First-principles data

Formula, Symmetry, Functional, Result
intermetallic La3Zn2Al3, Cmcm, r2SCAN, calculated energy gap 0.00 eV
La0.5Bi0.5Al0.75Sc0.25O3/CaZrO3 on PbTiO3(001), -, a dielectric-dependent hybrid with spin–orbit coupling, valence band discontinuity ΔE_v (positive if higher in La0.5Bi0.5Al0.75Sc0.25O3) 0.683 eV; calculated band gap E_g of La0.5Bi0.5Al0.75Sc0.25O3 4.29 eV; calculated band gap E_g of CaZrO3 6.22 eV